Calculated properties

compound & symmetry & method & result \\
\hline
Eu2O6S & C2/c & DFT-r2SCAN & Bader partial charge averaged over Eu sites 2.13 e; Bader partial charge averaged over S sites 4.09 e; Bader partial charge averaged over O sites -1.39 e \\
AuRh6Zn5 & Immm & DFT-r2SCAN & Bader partial charge averaged over Rh sites -0.35 e; Bader partial charge averaged over Au sites -0.33 e; Bader partial charge averaged over Zn sites 0.48 e \\
MnO5Se & C2/c & r2SCAN+U & Bader partial charge averaged over Mn sites 2.06 e; Bader partial charge averaged over Se sites 2.97 e; Bader partial charge averaged over O sites -1.01 e \\
AuPd2W & R-3m & DFT-r2SCAN & Bader partial charge averaged over W sites 0.60 e; Bader partial charge averaged over Pd sites -0.24 e; Bader partial charge averaged over Au sites -0.13 e \\